| formula | space group | case | functional | remark | result |
|---|---|---|---|---|---|
| OH-terminated α-cristobalite SiO2(101) bearing 4.9 single Si–OH groups per square nanometer | - | O atom (in C6H20Hf2N3O3; bonded to 2 Hf) of the adsorbed product of the step Hf-O-H* + Hf(NMe2)4 → Hf-O-Hf(NMe2)3* + HNMe2 (earlier: HfCl4 binds at O-H and loses Cl as HCl, then H2O replaces the grafted group's Cl with OH, releasing HCl (three times)), surface coverage 0.61 nm⁻² | PBEsol ΔSCF on r2SCAN+rVV10 geometries | its lab check passed, but had no case like this; the product may have lower forms | O 1s BE (vs. E_vac of the adsorbate-free surface, one-point calibration to experiment) 535.64 eV; O 1s core-level shift with respect to the substrate line -2.30 eV |
| silicon | - | (Pt_Si–O_i) defect complex, charge +1, spin 1/2, about Cs symmetry, nucleus: Si with 4 Si at 2.35 to 2.37 Å, 5.89 Å from the atom with the most spin, mean of 2 alike | HSE06 | probably depends on the cell's size; the isotropic part lacks core polarization | eigenvalue of A(²⁹Si) closest to zero -2.90 MHz; ²⁹Si principal hyperfine coupling constant (intermediate in magnitude) -3.07 MHz; ²⁹Si A-tensor eigenvalue of greatest magnitude -8.64 MHz |
| gas-phase dissociative ionization e⁻ + 4-ClC6H4NH2 → C6H6N (SMILES Nc1cc[c]cc1) + Cl⁺ + 2 e⁻ | - | parent molecule: 4-chloroaniline | ωB97M-V//ωB97X-D3(BJ) | - | thermochemical threshold at 0 K 17.24 eV |
| low-density amorphous InGaZnO4 (5.53 g/cm³) | - | O atom (bonded to 2 Ga; 3.35 Å from the defect) at an O vacancy holding one H (charge +1; as H on metal; the missing O was bonded to 3 Ga and 1 Zn; nearest metals Ga at 2.1 Å, Zn at 2.2 Å, Ga at 2.4 Å, Ga at 2.5 Å and Ga at 3.1 Å) | r²SCAN | not checked against measurements; a learned potential made the glass; the structure isn't a minimum in HSE06; without the cell's charged background, about 0.2 eV higher per unit of positive charge; with the core hole its sign may differ | initial-state O 1s core-level binding energy shift relative to the O average in the defect-free film -0.58 eV; defect-induced initial-state shift in the O 1s binding energy of the same atom 0.15 eV |
| thermal ALD of NiSi on Ni/Si-terminated NiSi(111) from Ni(CH2CHCH2)Cp, then SiHCl3, then H2 | - | doses: 10 Pa for 2 s then 100 Pa for 10 s then 100 Pa for 10 s, with 5 s purges | a mean-field microkinetic model on rev-vdW-DF2 (worse than guessing on published processes) | this model missed its lab check; the model has no sink for the precursor's carbon, so any that stays limits growth; some by-products' volatility is assumed; no growth of NiSi, with solid C favoured; that may be false, as this functional puts deposition too far uphill | net Ni growth per cycle at 100 °C 0.00 atoms/nm²; net Si growth per cycle at 100 °C 0.00 atoms/nm² |
| bare TiN(100) | - | reaction [C4H9S]* + Ru(EtCp)2 → EtCp* + [C4H9S]Ru(EtCp) (Ru(EtCp)2 = bis(ethylcyclopentadienyl)ruthenium) at a full inhibitor layer of butanethiol (bound by BuSH → C4H9S* + ½ H2; 5.6 per nm²), 1.78 nm² cell | optB88-vdW//r2SCAN+rVV10 | not checked against measurements; from a constrained structure, not a true saddle; the reference layer relaxed to a lower form | energy of the transition state with respect to the separated reactants 7.19 eV |
| zinc oxide | - | Pd_i defect | DD-RSH-CAM | a lower state may be missing; less sure for a partly filled d or f shell; the host's gap may be too wide; this method missed its lab check | (3+/2+) thermodynamic transition level above the valence band edge 0.57 eV; (3+/2+) thermodynamic transition level below the conduction band edge 3.37 eV; (2+/+) thermodynamic transition level above the valence band edge 2.01 eV; (2+/+) thermodynamic transition level below the conduction band edge 1.94 eV; (+/0) thermodynamic transition level above the valence band edge 2.95 eV; (+/0) thermodynamic transition level below the conduction band edge 1.00 eV |
| reaction Ru(tmm)(CO)3* → Ru(tmm)(CO)2* + CO* on Ru(0001) precovered with 5.0 O per nm² | - | 1.59 nm² cell, tmm: trimethylenemethane | harmonic transition-state theory on optB88-vdW//rev-vdW-DF2 | the same calculation in rev-vdW-DF2 missed its lab check on clean surfaces' barriers; may be too fast, as any rise to the separated fragments isn't counted | base-10 logarithm of the forward reaction rate constant in s⁻¹ at 200 °C 11.8; base-10 logarithm of the forward reaction rate constant in s⁻¹ at 300 °C 12.0; base-10 logarithm of the forward reaction rate constant in s⁻¹ at 400 °C 12.2; log10 of the reactive uptake coefficient at 300 °C, excluding site blocking by the layer 0.0 |
| loss of one H atom from adsorbed CH2C(CH2)O to the Ir(111) surface, leaving CH2C(CH)O* and H* | - | - | RPBE//rev-vdW-DF2 | - | activation barrier relative to the adsorbed reactant 0.89 eV |
| SeOF⁺ + F + 2e⁻ channel in electron ionization of gaseous SeOF2 | - | - | CCSD(T)//ωB97X-D3(BJ) | not checked against measurements | thermochemical threshold at 0 K 13.51 eV |
| monoclinic hafnium oxide | - | (N_O–Si_Hf) defect complex, charge -1, on the O site with 4 Hf at 2.14 to 2.25 Å, atom: N with 1 Si at 1.76 Å and 3 Hf at 2.22 to 2.30 Å, part of the defect | r²SCAN | - | ground-state q_Bader(N) -1.93 e |
| single Al atom on free-standing monolayer 1H-MoS2 with a V_MoS3 vacancy complex (one Mo and three neighbouring S, cut from the upper face) | - | - | RPBE on r2SCAN+rVV10 geometries | the same calculation in r2SCAN+rVV10 missed its lab check | Eb at the lowest-energy site, relative to the free atom (positive = bound) 3.94 eV; relative energy of the deepest site (zero: adatom on pristine sheet) -2.95 eV |
| surface reaction CH3N(CH2)CH2_ads → CH3N(CH)CH2_ads + H_ads on RhAl(110), Al/Rh termination | - | - | rev-vdW-DF2 | not checked against measurements | reaction energy relative to isolated adsorbed species, without coadsorbate interactions 0.08 eV |
| bare Rh(111) surface | - | C atom (in C5H5Mg; bonded to H, 2 C and Mg; one of 5 alike) of reacted MgCp2 (split into C5H5Mg (on Rh) and C5H5 (on Rh)), surface coverage 1.01 nm⁻² | RPBE ΔSCF on r2SCAN+rVV10 geometries | not checked against measurements; other products may be lower; a charge-transfer final state, so the main line may lie higher | core-level C 1s binding-energy shift (relative to C bonded to H, 2 C and Mg in gaseous MgCp2, after adding the adsorbate-free surface's work function) -0.76 eV |
| Al(C2H5)Br2* → AlBr2* + C2H5* on Al-terminated γ-TiAl(110) | - | - | rev-vdW-DF2 | this method missed its lab check | activation barrier relative to the adsorbed reactant 0.28 eV; apparent activation energy relative to the gas-phase reactant -1.59 eV |
| single Na atom on freestanding 1H-NbS2 monolayer with one S vacancy in the top S layer | - | - | rev-vdW-DF2 | the same calculation in r2SCAN+rVV10 missed its lab check | energy at the top of the pass-through barrier, relative to the atom far from the sheet 1.63 eV; energy at the through-sheet saddle point with respect to bulk sodium 2.64 eV; transition-state energy for passing through the sheet, relative to an adatom on the pristine sheet 4.81 eV |
| the gas-phase dissociative electron attachment e⁻ + AlCl2(NSi2H6) → AlCl(NSi2H6) + Cl⁻ | - | - | r2SCAN-D4//ωB97X-D3(BJ) | not checked against measurements | thermochemical threshold at 0 K 1.37 eV |
| O-precovered Mo(110) (θ_O = 0.5 ML, 2×1, threefold hollows) after Cl adsorption to a coverage of 14.3 nm⁻² | - | removal of one surface atom as MoOCl4(g), lateral cell area of 1.12 nm² | r2SCAN+rVV10 | not checked against measurements; a rebuilt layer, which a real surface needn't reach; an upper bound | minimum removal energy over the sites sampled, any ligands coming from the surface 2.25 eV |
| the reaction Mo(N(CH3)2)4* → Mo(N(CH3)2)3* + N(CH3)2* on Si-terminated tetragonal MoSi2(112) | - | - | r2SCAN+rVV10//rev-vdW-DF2 | the same calculation in rev-vdW-DF2 missed its lab check; the path may rise further; the barrier may be too low, as DFT didn't follow the whole path; only an estimate, as no saddle converged | activation barrier relative to the adsorbed reactant 0.39 eV; apparent activation energy relative to the gas-phase reactant -1.50 eV |
| free pair of neutral calcium and germanium atoms | - | pair energy minus the sum of the isolated-atom energies, lowest state found | scalar-relativistic r2SCAN | not checked against measurements | energy relative to the separated atoms at R = 0.5 Å 1178.5 eV; energy relative to the separated atoms at R = 0.6 Å 638.3 eV; energy relative to the separated atoms at R = 0.7 Å 379.0 eV; energy relative to the separated atoms at R = 0.8 Å 241.6 eV; energy relative to the separated atoms at R = 0.9 Å 159.6 eV; energy relative to the separated atoms at R = 1 Å 105.2 eV |
| free pair of neutral carbon and rhodium atoms | - | pair energy minus the sum of the isolated-atom energies, lowest state found | scalar-relativistic CCSD(T) | not checked against measurements | energy relative to the separated atoms at R = 0.15 Å 8896.3 eV; energy relative to the separated atoms at R = 0.2 Å 5252.7 eV; energy relative to the separated atoms at R = 0.25 Å 3322.5 eV; energy relative to the separated atoms at R = 0.3 Å 2175.8 eV; energy relative to the separated atoms at R = 0.35 Å 1475.4 eV; energy relative to the separated atoms at R = 0.4 Å 1035.9 eV |
| gaseous PtI3⁺ | - | triplet, rearranged, cation of: platinum triiodide | ωB97X-D3(BJ) | a ground state's spin is unsure | harmonic normal-mode frequency no. 1 of 6 counted from the lowest 32 cm^-1; harmonic normal-mode frequency no. 2 of 6 counted from the lowest 40 cm^-1; harmonic normal-mode frequency no. 3 of 6 counted from the lowest 107 cm^-1; harmonic normal-mode frequency no. 4 of 6 counted from the lowest 171 cm^-1; harmonic normal-mode frequency no. 5 of 6 counted from the lowest 216 cm^-1; harmonic normal-mode frequency no. 6 of 6 counted from the lowest 253 cm^-1 |
| zinc-blende GaAs | F-43m | vanadium (V, which isn't a vacancy) on Ga's site, net spin 2 μB at charge 0 and 3 μB at charge -1 | DD-r2SCAN | such values missed their lab check | energy released on relaxing charge state 0 from the equilibrium geometry of charge state -1 to its own 0.17 eV; Huang–Rhys factor S for relaxation in charge state 0 from the geometry of charge state -1 12; effective phonon energy at charge 0, 0/-1 configuration coordinate 14 meV; energy released on relaxing charge state -1 from the equilibrium geometry of charge state 0 to its own 0.16 eV; Huang–Rhys factor S for relaxation in charge state -1 from the geometry of charge state 0 11; effective phonon energy at charge -1, 0/-1 configuration coordinate 13 meV |
| gas-phase dissociation MoMeF → MoMe + F | - | - | ωB97M-V//ωB97X-D3(BJ) | not checked against measurements | BDE at 0 K 5.23 eV |
| additional rhodium atom in the amorphous Ru46W28N26 matrix | - | atom relaxed after insertion at the largest voids, unweighted mean over sites | PBEsol on r2SCAN geometries | the same calculation in r2SCAN missed its lab check; a learned potential made the glass; the glass settled further at some sites; single hops understate the barrier to diffusion | migration barrier of the lowest-energy single hop, relative to its starting site 1.35 eV; solution energy at the saddle point of the lowest-barrier hop, relative to bulk Rh 1.82 eV |
| pristine W(110) | - | full inhibitor layer of butanal (bound by butanal → C4H7O* + ½ H2), 1.48 nm² slab cell, inhibitor loading 4.0 molecules/nm² | r2SCAN+rVV10 | - | Φ 3.83 eV |
| bixbyite indium oxide | #206 | (Mg_In–Si_In) defect complex, defect charge 0, In site with CN = 6, host d(In–O) = 2.13–2.23 Å | r²SCAN | - | q_Bader(O) for one atom 3.6 Å from the defect center (lower of 2 distinct values at this distance) -1.50 e; O QTAIM charge (single atom, 3.6 Å from the defect centre, higher-valued of 2 site types there) -1.27 e; O Bader charge (one atom, 3.7 Å from the defect center) -1.33 e; In Bader charge (one atom, 3.8 Å from the defect center) 1.92 e; O Bader charge (one atom, 4.0 Å from the defect center) -1.34 e; In Bader charge (one atom, 4.4 Å from the defect center) 1.92 e |
| free pair of neutral aluminum and sulfur atoms | - | pair energy minus the sum of the isolated-atom energies, lowest state found | scalar-relativistic ωB97M-V | not checked against measurements | energy relative to the separated atoms at R = 0.4 Å 1019.5 eV; energy relative to the separated atoms at R = 0.45 Å 770.8 eV; energy relative to the separated atoms at R = 0.5 Å 568.0 eV; energy relative to the separated atoms at R = 0.6 Å 320.9 eV; energy relative to the separated atoms at R = 0.7 Å 193.5 eV; energy relative to the separated atoms at R = 0.8 Å 123.4 eV |
| Al0.75Sc0.25N (wurtzite), Y content 2.08% of cation sites | - | stress-free, one Al35Sc12YN48 SQS, homogeneous ferroelectric reversal along the path through the layered-hexagonal nonpolar reference | PBEsol | - | switched charge density along c divided by two (Ps) 114.6 μC cm⁻² |
| Ti_4/AlN(10-10) (clean surface) | - | unreacted with the surface | r2SCAN+rVV10 | this method missed its lab check; the flat form isn't level | energy of the heaped or upright form less the flat-lying form 1.81 eV |
| amorphous In-Ga oxide (In:Ga = 2:1) | - | O atom (of a hydroxyl; neighbours Ga at 1.91 Å (which has 5 O), Ga at 2.08 Å (5 O), In at 2.52 Å (6 O); H at 0.978 Å; 0.98 Å from the defect) at interstitial H (charge +1; as a hydroxyl; nearest metals Ga at 2.4 Å, In at 2.4 Å, Ga at 2.6 Å, Ga at 2.6 Å and In at 2.8 Å) | HSE06 ΔSCF on r2SCAN geometries | a learned potential made the glass; includes a lasting rearrangement of the glass; without the cell's charged background, about 0.2 eV higher per unit of positive charge | O 1s core-level shift (CLS) from the mean O binding energy in the pristine film 1.80 eV |
| an isolated pair of neutral Ti and I atoms | - | lowest electronic state found, head-on collision, by centre-of-mass energy | scalar-relativistic ωB97M-V | not checked against measurements | distance of closest approach r0 at E = 1 eV 1.974 angstrom; distance of closest approach r0 at E = 3 eV 1.884 angstrom; distance of closest approach r0 at E = 10 eV 1.699 angstrom; distance of closest approach r0 at E = 30 eV 1.458 angstrom; distance of closest approach r0 at E = 100 eV 1.148 angstrom; distance of closest approach r0 at E = 300 eV 0.872 angstrom |